crystal	functional	remark	result
CaZn<sub>2</sub>As<sub>2</sub>(0001) (P-3m1)/Ca<sub>2</sub>ZnN<sub>2</sub>(001) (I4/mmm) heterostructure, fit 2	r2SCAN+rVV10 with HSE06 band edges	-	valence band offset E<sub>v</sub>(CaZn<sub>2</sub>As<sub>2</sub>) − E<sub>v</sub>(Ca<sub>2</sub>ZnN<sub>2</sub>) 0.895 eV; conduction band offset E<sub>c</sub>(CaZn<sub>2</sub>As<sub>2</sub>) − E<sub>c</sub>(Ca<sub>2</sub>ZnN<sub>2</sub>) 0.510 eV
Im-3m Li(110) on I-43d Cu15Si4(110)	r2SCAN+rVV10	-	separation work 2.19 J/m²; closest atomic contact across the interface 2.41 Å; V<sub>CPD</sub> -1.07 eV
BiOBr on PtSTe	HSE06 with r2SCAN's spin-orbit shift	-	calculated bandgap of PtSTe 1.23 eV; calculated bandgap of BiOBr 3.08 eV
I4/mmm Nd2O2Te(103) on Fd-3m Ge(110), fit 2	r2SCAN+rVV10 with HSE06 band edges	4f levels left out	valence band offset E<sub>v</sub>(Nd<sub>2</sub>O<sub>2</sub>Te) − E<sub>v</sub>(Ge) -0.817 eV; conduction band offset E<sub>c</sub>(Nd<sub>2</sub>O<sub>2</sub>Te) − E<sub>c</sub>(Ge) 0.685 eV
PbTe(100) (Fm-3m)/TlSbTe<sub>2</sub>(10-14) (R-3m) heterostructure	r2SCAN+rVV10 with HSE06 band edges	-	valence band offset E<sub>v</sub>(PbTe) − E<sub>v</sub>(TlSbTe<sub>2</sub>) -0.382 eV; conduction band offset E<sub>c</sub>(PbTe) − E<sub>c</sub>(TlSbTe<sub>2</sub>) -0.108 eV
AgCoO<sub>2</sub>(10-10) (P6<sub>3</sub>/mmc) on a RuAs<sub>2</sub>(010) (Pnnm) substrate, fit 2	r2SCAN+rVV10	-	separation work 0.714 J/m²; closest atomic contact across the interface 1.90 Å; interfacial dipole -0.299 eV
HfO<sub>2</sub>(001) (P4<sub>2</sub>/nmc) on a ScNbO<sub>4</sub>(010) (P2/c) substrate	r2SCAN+rVV10	-	separation work 2.05 J/m²; closest atomic contact across the interface 2.23 Å; interfacial dipole 0.952 eV
Ca<sub>3</sub>SiO(100) (Pnma) on a Si<sub>3</sub>N<sub>4</sub>(10-10) (P31c) substrate	r2SCAN+rVV10	-	separation work 2.38 J/m²; closest atomic contact across the interface 2.28 Å; interfacial dipole -2.02 eV
TaO<sub>2</sub>(100) (P4<sub>2</sub>/mnm) on a Cu<sub>2</sub>SnTe<sub>3</sub>(121) (Imm2) substrate, fit 3	r2SCAN+rVV10	-	separation work 0.922 J/m²; closest atomic contact across the interface 2.27 Å; V<sub>CPD</sub> -0.202 eV
Pm-3m ZrIr3(100) on I4/mmm Sr3Ti2O7(001)	r2SCAN+rVV10	-	closest atomic contact across the interface 2.10 Å; interfacial dipole 3.38 eV
ZnPtF<sub>6</sub>(01-12) (R-3) on a MgTa<sub>2</sub>O<sub>6</sub>(101) (P4<sub>2</sub>/mnm) substrate	r2SCAN+rVV10	-	separation work 0.975 J/m²; closest atomic contact across the interface 1.90 Å; interfacial dipole 1.44 eV
2D heterostructure HfS<sub>2</sub>/PtSeS	r2SCAN+rVV10	-	interface binding energy 14.3 meV/Å²; van der Waals gap 3.29 Å; interfacial dipole -0.0150 eV
Ta<sub>2</sub>AlC(0001) (P6<sub>3</sub>/mmc) on a BaO(100) (Fm-3m) substrate	r2SCAN+rVV10	this method failed a lab check: work of separation	separation work 1.24 J/m²
AgCuS(110) (Cmcm)/Si(110) (Fd-3m) heterostructure, fit 2	r2SCAN+rVV10 with HSE06 band edges	-	valence band offset E<sub>v</sub>(AgCuS) − E<sub>v</sub>(Si) -0.0941 eV; conduction band offset E<sub>c</sub>(AgCuS) − E<sub>c</sub>(Si) -0.0811 eV
La<sub>2</sub>O<sub>3</sub>(0001) (P-3m1)/Sr<sub>4</sub>As<sub>2</sub>O(001) (I4/mmm) heterostructure	r2SCAN+rVV10 with HSE06 band edges	-	valence band offset E<sub>v</sub>(La<sub>2</sub>O<sub>3</sub>) − E<sub>v</sub>(Sr<sub>4</sub>As<sub>2</sub>O) -2.75 eV; conduction band offset E<sub>c</sub>(La<sub>2</sub>O<sub>3</sub>) − E<sub>c</sub>(Sr<sub>4</sub>As<sub>2</sub>O) 0.778 eV
Ir(001) on CuAlO2(01−12) (delafossite structure)	r2SCAN+rVV10 with HSE06 band edges	-	E<sub>c</sub> − E<sub>F</sub> at the interface 2.24 eV
KPrS<sub>2</sub>(0001) (R-3m)/ThSiO<sub>4</sub>(100) (I4<sub>1</sub>/amd) heterostructure	r2SCAN+rVV10 with HSE06 band edges	4f levels left out	valence band offset E<sub>v</sub>(KPrS<sub>2</sub>) − E<sub>v</sub>(ThSiO<sub>4</sub>) 4.76 eV; conduction band offset E<sub>c</sub>(KPrS<sub>2</sub>) − E<sub>c</sub>(ThSiO<sub>4</sub>) 1.04 eV
Zr(10-10) (P6<sub>3</sub>/mmc) on top of MnTe(10-12) (P6<sub>3</sub>/mmc)	r2SCAN+rVV10 with HSE06 band edges	this method failed a lab check: a barrier's change between two metals on one substrate	E<sub>c</sub> − E<sub>F</sub> at the interface 0.514 eV; E<sub>F</sub> − E<sub>v</sub> at the interface 0.551 eV
NiSi(001) (Pnma) on a TaS<sub>3</sub>(10-1) (P2<sub>1</sub>/m) substrate	r2SCAN+rVV10	-	separation work 0.863 J/m²; closest atomic contact across the interface 2.15 Å; V<sub>CPD</sub> -0.236 eV
Li<sub>3</sub>N(11-20) (P6/mmm)/TaON(111) (P2<sub>1</sub>/c) heterostructure	r2SCAN+rVV10 with HSE06 band edges	-	valence band offset E<sub>v</sub>(Li<sub>3</sub>N) − E<sub>v</sub>(TaON) 1.32 eV; conduction band offset E<sub>c</sub>(Li<sub>3</sub>N) − E<sub>c</sub>(TaON) 0.248 eV
Im-3m Na(110) on P-6m2 MoP(10-10), fit 3	r2SCAN+rVV10	-	separation work 1.67 J/m²; closest atomic contact across the interface 2.81 Å; V<sub>CPD</sub> -2.52 eV
I4/mmm Ba4Sb2O(001) on I-4 Cu2ZnSnS4(100)	r2SCAN+rVV10 with HSE06 band edges	-	valence band offset E<sub>v</sub>(Ba<sub>4</sub>Sb<sub>2</sub>O) − E<sub>v</sub>(Cu<sub>2</sub>ZnSnS<sub>4</sub>) 0.357 eV; conduction band offset E<sub>c</sub>(Ba<sub>4</sub>Sb<sub>2</sub>O) − E<sub>c</sub>(Cu<sub>2</sub>ZnSnS<sub>4</sub>) -0.0169 eV
CoSi(100) (P2<sub>1</sub>3) on a TaNi<sub>2</sub>(112) (I4/mmm) substrate, fit 2	r2SCAN+rVV10	-	separation work 4.90 J/m²; closest atomic contact across the interface 2.19 Å; V<sub>CPD</sub> 0.129 eV
KI(100) (Fm-3m) on an Al<sub>2</sub>O<sub>3</sub>(01-12) (R-3c) substrate	r2SCAN+rVV10	-	separation work 0.576 J/m²; closest atomic contact across the interface 2.75 Å; interfacial dipole -0.919 eV